DFT results

Task: estimate the r2SCAN on HSE06 geometries result for N incorporated on the O sublattice paired with C incorporated on the O sublattice in monoclinic O₂Zr (charge 0, spin 1/2, on the O site with 4 Zr at a mean 2.21 Å and the O site with 3 Zr at a mean 2.09 Å, about C1 symmetry, nucleus: Zr with 5 O at 2.03 to 2.46 Å, 1 C at 2.13 Å and 1 N at 2.15 Å, 2.15 Å from the atom with the most spin) (remark: this charge is never the stable one; the isotropic part lacks core polarization; in a test radical the isotropic part was over 25% off the all-electron value).
Answer: axial hyperfine parameter b of ⁹¹Zr (defined by A∥ = a + 2b) -0.67 MHz